First-principles data

Formula & Symmetry & System & Theory & Remark & Result & lab value \\
\hline
Hf$_3$NbC$_4$ & Pmmm & - & DFT-r2SCAN & - & density of states within about 0.2 eV of the Fermi level 0.198 states/eV per atom & - \\
PbCdNa$_2$S$_2$Se$_2$ & Fmm2 & - & PBEsol+D3 & doubtful: the gap is so narrow that the bands may be inverted & hole mass (harmonic mean over directions) 1.158 m_e & - \\
Al$_4$MoNbTi$_2$ & Pmmm & - & DFT-HSE06 & - & calculated band gap 0.00 eV & - \\
GaRh$_2$CaSi & I4mm & - & PET-OMat-S (machine-learned potential) & - & lowest optical phonon at the zone centre (negative if imaginary) 145.1 cm⁻¹ & - \\
Cs2ZnF5 & P4/mmm & -1% biaxial strain in the (001) plane & DFT-PBEsol & without LO-TO splitting & highest zone-center phonon 460 cm-1 & - \\
Al$_2$Ga$_2$N$_3$As & P3m1 & - & PET-MAD-S 1.6 (machine-learned potential) & - & volume 13.2 Å³/atom & - \\
Ga$_3$In$_2$P$_3$TeSe$_2$ & Pmm2 & - & SCAN & doubtful: it includes the strain energy of another functional's geometry & energy of mixing from In2Ga3P3Se3 and In2Ga3P3Te3 in the Pmm2 structure -7.588 meV/atom & - \\
TaAg$_3$SSe$_3$ & R3m & - & DFT-PBEsol & - & volume 27.9 Å³/atom & - \\
ZrTiAs & I4/mmm & at 15 GPa & r²SCAN+SOC & - & volume 16.2 Å³/atom & - \\
LiPbBi & P4/nmm & - & DFT-PBEsol & - & bulk modulus 39 GPa & - \\
4H-zinc(II) sulfide & - & +2.4% biaxial strain in the (0001) plane & PET-OMat-S (machine-learned potential) & - & mean lattice thermal conductivity at 300 K 17.72 W/(m K); lattice thermal conductivity across the c axis at 300 K 17.97 W/(m K); lattice thermal conductivity along the c axis at 300 K 17.23 W/(m K); mean lattice thermal conductivity at 300 K with a single isotope of each element 18.51 W/(m K) & unstrained ZnS (phase not stated): thermal conductivity 27 W/(m K) (polycrystal, CVD, multispectral grade); unstrained ZnS (wurtzite, P63mc): thermal conductivity 27 W/(m K) (in the basal plane); unstrained ZnS (zincblende, F-43m): thermal conductivity 0.264 W/(cm K) (273 K) \\
ordered Sn$_{0.5}$Si$_{0.5}$HfO$_4$ & P2/m & on the lattice of SnGe2SiO8 & PBE0 & - & calculated smallest direct gap 5.725 eV & - \\
PtV & Pm$\bar{3}$m & on the lattice of VRu & DFT-r2SCAN & doubtful & density of states within about 0.2 eV of the Fermi level 1.262 states/eV per atom; mean Fermi velocity 3.511 10⁵ m/s; spin polarisation near the Fermi level 42.18 % & - \\
Mo$_5$Ta$_3$ & C2 & - & r²SCAN+SOC & - & volume 16.4 Å³/atom & - \\
W$_2$TiC$_2$ & Immm & on the lattice of TiNb2C2 & DFT-HSE06 & - & calculated band gap 0.00 eV & - \\
Hf2TiCoV4Ge4 & Amm2 & - & PET-OMat-S (machine-learned potential) & - & bulk modulus 138 GPa & - \\